Calculated properties

With DD-r²SCAN, we obtain for an antimony atom occupying a nitrogen lattice site in wurtzite AlN (P6$_{3}$mc) (net spin 2 μB at charge +2 and 1 μB at charge +1) (remark: the spin is unsure; such values missed their lab check) a full width at half maximum of the emission band at 0 K for electron capture at charge +2 of 0.52 eV and an emission FWHM at 0 K for hole capture in charge state +1 of 0.49 eV.

Calculations on an F atom (bonded to Si of the surface) of reacted ClF3 (split into ClF (with no bond to the surface), CH3F (with CH3 from the slab, with no bond to the surface) and F (on Si)) on amorphous SiO2 with 4.1 Si-CH3 per nm² (coverage 0.69 per nm²) with HSE06 ΔSCF on r²SCAN+rVV10 geometries (remark: not checked against measurements; one small patch, and a learned potential made the glass; other products may be lower) yield a F 1s BE shift from the 3-atom average of F bonded to Cl in gas-phase ClF$_{3}$ of -0.89 eV.

Calculations on one impact of a neutral 15 eV Ar atom on Si(100)-(2×1) with H-saturated dimers (1 H on each dimer Si) (incident along the normal, aimed at a point 0.1 Å from the middle of the widest gap between the top atoms, on a line that passes 1.91 Å from Si 1.2 Å below the top and 0.15 Å from Si 2.5 Å below the top, slab at 0 K, at the moment of the greatest force on the projectile) with r²SCAN+rVV10 on r²SCAN geometries (remark: not checked against measurements; one trajectory, not a mean) yield a P.E. w.r.t. the resting slab and a non-interacting projectile of 9.17 eV.

Calculations on the reaction AsH3(g) + Cl* → AsH2* + HCl(g) (exchange with a surface group; the molecule's H atom bonds to the surface group's Cl atom, and the rest of the molecule stays on the surface) at a surface In atom at the trench's edge on otherwise clean InAs(001)-β2(2×4) (a neighbouring As bears H, 2.96 nm² cell) with transition-state theory on RPBE//r²SCAN+rVV10 (remark: not checked against measurements; the barrier may be largely the molecule's release from another site) yield a log10 of the rate in s⁻¹ per unoccupied site for gas-phase reactant at 1 Torr crossing the barrier at 400 °C of -8.5, a log10 of the rate in s⁻¹ per unoccupied site for gas-phase reactant at 1 Torr crossing the barrier at 550 °C of -6.4 and a log10 of the rate in s⁻¹ per unoccupied site for gas-phase reactant at 1 Torr crossing the barrier at 700 °C of -4.9.

Calculations on the reaction N2O* → NO* + N* on Ir(111) precovered with 1.9 (Cp) per nm² (1.61 nm² cell) with optB88-vdW//rev-vdW-DF2 (remark: the same calculation in rev-vdW-DF2 missed its lab check on clean surfaces' barriers; the layer has a lower arrangement that the search missed; the barrier may be too high, as the path starts above the reactants' lowest state; counts from the reactant's rearranged layer; the top may be too high, as its layer is in a higher form than the reactant's) yield an E$_{a}$,rev (from separately adsorbed products) of 1.68 eV and an apparent activation barrier, referenced to the gas-phase reactant of -0.17 eV.

With HSE06, we obtain for Cl on O's site next to Mg on Al's site in α-Al2O3 (R-3c) (charge +1, spin 1/2, about C1 symmetry, nucleus: Al with 5 O at 1.77 to 2.02 Å and 1 Cl at 2.26 Å, 2.02 Å from the atom with the most spin) (remark: this charge is never the stable one; the isotropic part lacks core polarization) a ²⁷Al isotropic hyperfine coupling constant of -9.88 MHz and a ²⁷Al dipolar hyperfine coupling b (A$_{∥}$ = a$_{iso}$ + 2b) of 0.80 MHz.

Calculations on the reaction Mo(C6H6)2* + O* → Mo(cyclo[CCHCHCHCHCH])(C6H6)* + OH* on Mo(110) with harmonic transition-state theory on r²SCAN+rVV10//rev-vdW-DF2 (remark: the same calculation in rev-vdW-DF2 missed its lab check on barriers; an adsorbate's ring lies on the surface, and has nearly left its metal) yield a log10 of the reverse rate constant in s⁻¹ at 300 °C, per site at unit coverages of -22.4.

With ωB97M(2)//PBE0-D3(BJ), we obtain for the gas-phase reaction CH3CH2N(CH3)CH3 → HN(CH3)2 + C2H4 (remark: not checked against measurements) a reaction enthalpy at 298 K of 91.0 kJ/mol.

Calculations on Zn ad-cluster of 5 atoms on a freestanding MoS$_{2}$ sheet one layer thick, lacking one in 16 of its top S atoms (lowest form found, unreacted with the surface) with PBEsol (remark: the same calculation in r2SCAN+rVV10 missed its lab check) yield a formation energy per atom with respect to bulk metal of 0.68 eV and a binding energy per atom relative to free atoms (positive = bound) of 0.90 eV.

Calculations on tetragonal (P42/nmc) HfO2 with Al on 3.12% of the cation sites and V on 3.12% of the cation sites (stress-free, one quasi-random Hf30AlVO64 cell) with r²SCAN+rVV10 (remark: the tetragonal cell is distorted, and is tetragonal only on average) yield a d$_{mean}$(Al), bond length of 1.855 Å.

Calculations on the dissociation step *I2 → 2 *I on the (0001) facet of Ti$_{5}$Si$_{3}$ terminated by both Si and Ti with RPBE//rev-vdW-DF2 (remark: the program warned about an electronic state; no saddle was found on the path; a reactant or product has no intact minimum) yield a highest energy on the proposed pathway, relative to the vapour-phase reactant of -1.94 eV.

With LC-ωPBE-D3(BJ)/SMD//B3LYP-D4, we obtain for F⁻-assisted Si–Ge bond oxidation by H$_{2}$O$_{2}$ in water for the SiH(OH)$_{2}$-GeH$_{3}$ cluster model of SiGe (3 further explicit waters, etchant at 1 mol/L, its parts already together, multistep oxidation) (remark: this method missed its lab check; ωB97M-V's barriers for Ge and SiGe are far above those from measured etch rates) a largest free energy barrier at 25 °C measured from the reactants or any preceding minimum of 85.7 kJ/mol and a common logarithm of the transition-state theory (TST) rate per bond per second with 1 molar pre-associated etchant at 25 °C of -2.2.

Calculations on the intermediate in the aqueous oxidation of the Si-Ge bond of Si(GeH3)3-GeH3 (a cluster model of SiGe) by H2O2 with NH3 (3 further explicit waters, etchant at 1 mol/L, its parts already together, multistep oxidation; at this point: adduct) with ωB97M-V/SMD//B3LYP-D4 yield a Si-Ge Wiberg bond order (bond to the leaving group) of 0.92, an IAO partial charge of the central Si of 0.34 e, an IAO charge on the leaving Ge of 0.20 e and a Wiberg bond index (WBI) for the new Si-O bond of 0.35.

Calculations on the etch step (*N)3Si(NH2) + HF(g) → (*N)2SiF(NH2) + *NH (HF breaking the Si-N back bond) on (10$\bar{1}$0)-oriented β-Si$_{3}$N$_{4}$ covered by NH$_{2}$ and NH species at respective areal densities of 4.5 and 4.5 per nm² (1.32 nm² cell) with rev-vdW-DF2//r²SCAN+rVV10 (remark: r2SCAN+rVV10 missed its lab check on barriers; a higher saddle may lie on the way) yield an activation energy from the adsorbed state of 1.60 eV, a TS energy relative to isolated reactants of 0.76 eV and a reverse activation energy of 1.24 eV.

Calculations on the 4H polytype of SiC (P6₃mc) with titanium substituted for 2.78% of its carbon atoms (1.3×10²¹ dopants per cm³) (periodic array of neutral dopants, site beside 4 Si (quasi-cubic), at the undoped r2SCAN lattice, site symmetry m, no spin-orbit coupling) with TASK on r²SCAN geometries (remark: not checked against measurements) yield a computed mean energy of the third-lowest impurity band in the gap (above the valence band edge) of 2.05 eV, a computed bottom of the third-lowest impurity band in the gap (above the valence band edge) of 1.84 eV, a computed top of the third-lowest impurity band in the gap (above the valence band edge) of 2.16 eV, a filling of the third-lowest impurity band in the gap of 100 %, a share on Ti of the third-lowest impurity band in the gap of 48 % and a share on Ti's neighbors of the third-lowest impurity band in the gap of 23 %.

With r²SCAN+rVV10, we obtain for a bilayer of boron phosphide on MoSSe (Se-Mo-S from the bottom) with its upper layer shifted 5/6 of the cell's long diagonal from AbA Ac stacking (sites lettered from the bottom, anions in capitals, strained to a common lattice, AbA Ba is at 1/3) (remark: not checked against measurements) an energy vs. the AbA Ba stacking of 6.39 meV per unit cell, an interlayer distance between facing atomic planes of 3.572 Å and a potential step (top vacuum minus bottom vacuum) of -571.8 mV.

Calculations on polar orthorhombic (Pca21) Hf0.75Zr0.25O2 with Si on 6.25% of the cation sites (stress-free, one quasi-random Hf23Zr7Si2O64 cell, lowest unconstrained path found for polarization reversal in 32 formula units) with HSE06 on r²SCAN+rVV10 geometries (remark: not checked against measurements; the path passes a structure below both polar states) yield a polarisation switching barrier of 2.9 meV per formula unit.

With r²SCAN, we obtain for an In atom (neighbours O at 2.02, 2.11, 2.17, 2.17 and 2.39 Å; nearest metal In at 3.14 Å; 4.36 Å from the defect) at an O vacancy with one H 3.4 Å away (charge 0; as H on metal; the missing O was bonded to 3 In and 1 Zn; the metals nearest to the vacant site are Ga at 1.7 Å, In at 1.8 Å, In at 2.3 Å, Zn at 2.9 Å and In at 3.6 Å) in amorphous In-Ga-Zn oxide (In:Ga:Zn = 2:1:1) (remark: not checked against measurements; a learned potential made the glass; this method's Ga and In couplings were 30 to 70% too small in two measured radicals; the isotropic part lacks core polarization; this form is never the stable one in HSE06) an A$_{iso}$(¹¹⁵In) of 130 MHz, a ¹¹⁵In hyperfine coupling tensor principal component (smallest in magnitude) of 127 MHz, a principal hyperfine parameter A$_{ii}$ of ¹¹⁵In (second largest in magnitude) of 128 MHz and a principal hyperfine parameter A$_{ii}$ of ¹¹⁵In (largest in magnitude) of 134 MHz.

Calculations on the reaction SiH2Cl2* → SiHCl2* + H* on Si-terminated C54-TiSi2(111) precovered with 5.9 I per nm² (1.36 nm² cell) with rev-vdW-DF2 (remark: the layer has a lower arrangement that the search missed; the surface itself rearranges; counts from the reactant's rearranged layer; the top may be too high, as its layer is in a higher form than the reactant's) yield a length of the breaking Si-H bond in the transition state of 2.17 Å, a transition-state imaginary-mode wavenumber with immobile slab atoms, sign dropped of 465 1/cm, a net atomic Bader charges summed over the adsorbate in the transition state of -0.84 e and an E$_{ZPE}$(TS) − E$_{ZPE}$(IS) of -0.07 eV.

Calculations on a hydrogen interstitial next to a native oxygen interstitial in hexagonal La$_{2}$O$_{3}$ (charge +1, at a 6-fold site of O, C1 symmetry, atom: the defect's H, with 1 O and 3 La as neighbours) with r²SCAN yield a H···A distance (A = nearest acceptor faced by O–H, here O) of 2.05 Å, an O···O distance to the nearest acceptor that the O–H bond points toward of 3.02 Å and an O–H···O bond angle for the closest acceptor that O–H points towards of 175 °.

With rev-vdW-DF2, we obtain for Al(dmap)(CH3)2 adsorbed on Al-terminated NiAl(100) (dmap: 1-dimethylamino-2-propoxide) (remark: this method missed its lab check; some starts fell apart, so it may be short-lived) an energy of adsorption (negative = exothermic) of -2.24 eV and a reaction energy of formation from solid aluminum and the gases CH$_{4}$, H$_{2}$O, NH$_{3}$ and H$_{2}$ of 1.98 eV.

Calculations on H out-diffusion at the Pt(111) surface (2.1 H atoms/nm², from its most stable site 2.15 to 4.3 Å deep to that up to 2.15 Å deep) with RPBE on rescaled rev-vdW-DF2 geometries (remark: not checked against measurements; not the effective barrier, as the route passes a lower minimum that would trap the atom) yield a saddle-point energy relative to the initial site, ZPE not included of 0.04 eV.

Calculations on an O atom (bonded to 1 In and 2 Ga; 1.91 Å from the defect) at interstitial H (charge -1; as a hydroxyl; nearest metals Ga at 2.5 Å, Ga at 2.6 Å, In at 2.8 Å, Ga at 2.8 Å and Ga at 3.6 Å) in amorphous InGaZnO_x (In/Ga/Zn molar ratio 1/4/1) with r²SCAN (remark: such values missed their lab check; a learned potential made the glass; metals trap two of the electrons, and in HSE06 such forms are almost never as stable as charge +1; the sign means little, as η is near 1) yield a ¹⁷O quadrupole coupling C_Q (eQV_zz/h) of -4.00 MHz and a quadrupolar asymmetry of 0.98.

With HSE06, we obtain for Ni on Hf's site in HfSiO4 (I41/amd) (charge -2, spin 1, about C2v symmetry, nucleus: O with 1 Si at 1.61 Å, 1 Hf at 2.06 Å and 1 Ni at 2.13 Å, 2.13 Å from the atom with the most spin, mean of 2 alike) a ¹⁷O principal hyperfine coupling constant (smallest in magnitude) of -11.9 MHz, a principal component of A(¹⁷O) with the second-largest magnitude of -11.9 MHz, a principal component of A(¹⁷O) with the largest absolute value of -25.0 MHz and a core-polarisation term of the isotropic ¹⁷O HFCC of 2.66 MHz.

With DD-r²SCAN, we obtain for a lutetium atom occupying a hafnium lattice site next to a tin atom occupying a hafnium lattice site in monoclinic HfO$_{2}$ (P2$_{1}$/c) (in its lowest form at each charge) (remark: the supercell may bias an open shell's anisotropy; not checked against measurements) a change in formation energy per unit tensile biaxial strain in the (001) plane for charge state +1 with the Fermi level at the valence band maximum of -72 meV/% and a formation energy strain slope, uniaxial tension ∥ [100], q = +1, E$_{F}$ − E$_{VBM}$ = 0 of -19 meV/%.

Calculations on arsenic impurity on a germanium site at a pure-edge Lomer dislocation in Ge (Fd$\bar{3}$m) (Burgers vector 1/2⟨110⟩, line along ⟨110⟩, glide plane (001), core structure: 5/7 ring, one defect per 16.1 Å of line) with r²SCAN (remark: the crystal between the cell's cores is strongly sheared) yield a shortest interatomic distance to As at the core in charge state +1 of 2.40 Å, a Löwdin atomic charge of As at the dislocation core (defect charge state +1) of 0.11 e, a distance of the lowest-energy site from the dislocation core centre, charge state +1 of 4.5 Å and an excess Voronoi cell volume in the defect-free core at its preferred segregation site (charge state +1) of -10.7 %.

With HSE06 on r²SCAN geometries, we obtain for a Ga atom (bonded to 4 O at 1.82 to 1.91 Å) (the lower in coupling of 2 such) in amorphous Ga-Zn oxide (Ga:Zn = 1:1) (defect-free, quenched sample 3) (remark: such values missed their lab check; a learned potential made the glass) a C_Q(⁷¹Ga) of 16.9 MHz.

With r²SCAN on HSE06 geometries, we obtain for interstitial H next to interstitial H in alpha-quartz GeO2 (P3121) (charge +1, spin 1/2, about C1 symmetry, nucleus: O with 2 Ge at 1.73 to 1.74 Å, 1.74 Å from the atom with the most spin) (remark: this charge is never the stable one; in a test radical the isotropic part was over 25% off the all-electron value) a ¹⁷O isotropic hyperfine coupling constant of -112 MHz and an anisotropic ¹⁷O hyperfine coupling constant b (A∥ = a + 2b) of -7.34 MHz.

Calculations on the metathesis reaction WH$_{2}$(O)F$_{2}$ + AlH$_{3}$ → WH$_{3}$(O)F + AlH$_{2}$F in the gas phase with ωB97X-D3(BJ) yield an internuclear separation of the reacting W–F bond in the first reactant of 1.87 Å, a Mayer bond order of the first reactant's reacting tungsten–fluorine bond of 0.96, a first reactant's Hirshfeld charge on tungsten of 0.80 e, a length of the reacting Al–H bond in the second reactant of 1.59 Å, an Al–H Mayer bond order in the second reactant (reacting bond) of 0.95 and a q$_{Hirshfeld}$(Al) in reactant 2 of 0.49 e.

Calculations on Al(N(CH$_{3}$)$_{2}$)3Cl* ⟶ Al(N(CH$_{3}$)$_{2}$)2Cl* + N(CH$_{3}$)$_{2}$* over Al-terminated D023-ZrAl$_{3}$(110) with r²SCAN+rVV10//rev-vdW-DF2 (remark: this method puts whole depositions too far uphill) yield a reaction energy relative to isolated adsorbed species, without coadsorbate interactions of -1.27 eV.

Calculations on an O atom (bonded to 2 Ga and 1 Zn; 3.69 Å from the defect) at interstitial H (charge +1; as a hydroxyl; nearest metals Ga at 2.3 Å, Ga at 2.4 Å, Ga at 2.6 Å, Zn at 2.6 Å and Ga at 3.1 Å) in a-Ga-Zn-O (cation ratio Ga:Zn = 5:1) with HSE06 on r²SCAN geometries (remark: such values missed their lab check; a learned potential made the glass) yield a ¹⁷O quadrupole coupling C_Q (eQV_zz/h) of 5.39 MHz.

With HISS, we obtain for interstitial oxygen near the 4H-SiC(11$\bar{2}$0)/SiO$_{2}$ interface (3.5 Å into the amorphous SiO2 from interface 1, bonded to 1 O + 1 Si at charge +1, bonded to 2 Si at charge -2) (remark: one site in one model; not converged with the cell's size; its depth differs with its charge; the same calculation in HSE06 missed its lab check) an ε(0/-2) − E$_{VBM}$, 4H-SiC of 1.35 eV.